Calculated properties

crystal & symmetry & functional & result \\
\hline
La-Ag-Au compound La4Ag3Au & #25 & r2SCAN & states at Fermi level with spin-orbit coupling 0.70 per eV per atom \\
Fe3Ni2Ir & Cmmm & r2SCAN & states at Fermi level with spin-orbit coupling 0.76 per eV per atom; cohesive energy with spin-orbit coupling 4.97 eV/atom \\
EuScSb (europium scandium antimonide) & #139 & r2SCAN+rVV10 & states at Fermi level with spin-orbit coupling 0.89 per eV per atom \\
AcNpPO2 & Cmcm & r2SCAN & states at Fermi level with spin-orbit coupling 0.01 per eV per atom \\